First-principles data

1. PdIrTi2Si4 [Pm, No. 6], +3% biaxial strain in the (001) plane, other dimensions held: MACE-MPA-0 (machine-learned potential) total energy per atom referenced to zero strain 24.84 meV atom⁻¹, mean in-plane stress (negative in compression) 8.471 GPa
2. LaH2F [P6/mmm, No. 191], +2% uniaxial strain along [11-20]: DFT (PBE) total energy per atom referenced to zero strain 2.010 meV atom⁻¹, uniaxial stress (+ tensile, − compressive) 1.841 GPa
3. Ta2O5 [Pmmn], +1.5% uniaxial strain along [010], other dimensions held: PET-OMAD-S (machine-learned potential) (remark: doubtful) total energy per atom referenced to zero strain 3.512 meV atom⁻¹, uniaxial stress (+ tensile, − compressive) 5.381 GPa
4. VNbO4 [I-4m2], -0.5% biaxial strain in the (001) plane: MACE-MPA-0 (machine-learned potential) total energy per atom referenced to zero strain 0.504 meV atom⁻¹, mean in-plane stress (negative in compression) -1.237 GPa